Computed values

| Formula | Symmetry | System | Method | Remark | B$_0$ [GPa] | experiment |
|---|---|---|---|---|---|---|
| cubic gallium phosphide | - | - | PET-MAD-S 1.6 (machine-learned potential) | - | 78 | bulk modulus 88 GPa (293 K) |
| Ru2 Ta1 Ti1 | #123 | - | MACE-MPA-0 (machine-learned potential) | - | 225 | - |
| B2 nickel monoaluminide | - | - | LDA | - | 181 | bulk modulus 166 GPa |
| 4H-silicon carbide | - | - | SevenNet-0 (machine-learned potential) | - | 207 | bulk modulus 220 GPa (4H, 300 K) |
| Co1 Cu1 Ni2 | #156 | - | EAM (force field) | - | 149 | - |
| Al1 Ga1 N1 P1 | #156 | - | PBE | - | 97 | - |
| Ge2 Pb1 Si1 | #25 | in the unit cell of SnSiGe$_2$ | PBEsol | - | 69 | - |
| Sc3BBi | Pm-3m | - | PBEsol | doubtful: differences from other cells or methods may come from unequal k-meshes, smearings or other settings | 85 | - |